Task: estimate the PBE+D3(BJ) result for WMoS4 [P-3m1] (+1.5% (0001) biaxial strain, out-of-plane dimension fixed).
Answer: CBM effective mass 0.65 m₀

Q: What does DFT (PBE) give for Sr2SnRuO6 [I4/m]?
A: The total magnetic moment per atom is 0.20 μB per atom.

Task: estimate the DFT (r2SCAN) result for B2AsSb [P-4m2] (+2% biaxial strain in the (001) plane).
Answer: V/N 16.3 A^3/atom

Q: What does CHGNet 0.3.0 (machine-learned potential) give for spherocobaltite (cobaltous carbonate) (-1.5% axial strain in the [0001] direction)?
A: The energy relative to the unstrained structure is 0.242 meV/atom and the uniaxial stress (+ tensile, − compressive) is -0.594 GPa.

Experiment gives CdTe (F-43m) a longitudinal speed of sound of 3.08 km/s. Experiment gives CdTe (zincblende, F-43m) a Poisson's ratio of 0.41, a transverse speed of sound of 1.7 km/s (300 K) and a Debye temperature of 160 K (calorimetric, low-temperature limit).
Q: What does PET-OMAD-S+D3(BJ) (machine-learned potential) give for wurtzite cadmium(II) telluride?
A: The elastic modulus C44 is 11.01 GPa, the isotropic Poisson ratio (VRH) is 0.372, the aggregate compressional wave velocity VP is 3.183 km/s, the shear sound speed (polycrystalline) is 1.435 km/s and the elastic Debye temperature θD is 150.2 K.

In the lab, V3Si (Pm-3n) shows a density of 5.67 g/cm³ (X-ray) and a = 4.726 Å (Cr3Si type).
Task: estimate the DFT (PBE) result for A15 V3Si [Pm-3n].
Answer: density 5.779 g/cm3, mean nearest-neighbour distance 2.420 angstrom, a-axis lattice constant 4.702 angstrom and mean distance d_avg of the 14 nearest atoms from the V site 2.732 angstrom

Task: estimate the DFT (PBE) result for LiBaBi [P-62m] (-1% axial strain in the [0001] direction) (remark: without LO-TO splitting).
Answer: highest Γ-point phonon frequency 229 cm-1

Task: estimate the DFT (r2SCAN) result for TiW [Cmmm] (+2% biaxial strain in the (001) plane) (remark: without LO-TO splitting).
Answer: highest Γ-point phonon frequency 230 cm-1

Task: estimate the PET-OMat-S (machine-learned potential) result for TaNbN2 [P4/mmm].
Answer: Voigt–Reuss–Hill shear modulus 63.63 GPa, Young's modulus (Voigt–Reuss–Hill average) 177.5 GPa, elastic modulus C11 377.4 GPa, elastic modulus C12 331.9 GPa, elastic modulus C13 134.9 GPa and elastic modulus C33 570.6 GPa

Q: What does PET-OMAD-S (machine-learned potential) give for Hf3ZrO8 [Amm2]?
A: The V/N is 10.9 A^3/atom.

When GaP0.5As0.5 (alloy, F-43m) is measured, the smallest direct gap is 2.04 eV (polycrystal, 1e+17 carriers per cm³, 300 K, electroreflectance).
Task: estimate the DFT (LDA) result for Ga2PAs [R3m].
Answer: calculated lowest direct band-gap energy E_dir 1.018 eV

Q: What does MACE-MPA-0 (machine-learned potential) give for VMo2GeSi5 [Cm]?
A: The V/N is 13.5 A^3/atom.

Task: estimate the PET-OMat-S (machine-learned potential) result for Co3Ni3Cd2N2 [Pmmm].
Answer: V/N 11.5 A^3/atom

Task: estimate the MACE-MPA-0 (machine-learned potential) result for Na2SO [P31m].
Answer: compression modulus 40 GPa

Q: What does DFT (r2SCAN) give for In4Al4P4Sb3As [R3m] (under biaxial strain of -1% in the (0001) plane)?
A: The V/N is 26.3 A^3/atom.

Task: estimate the DFT (PBEsol) result for Sc3GaN4 [R-3m] (+1.5% axial strain in the [11-20] direction).
Answer: V/N 10.8 A^3/atom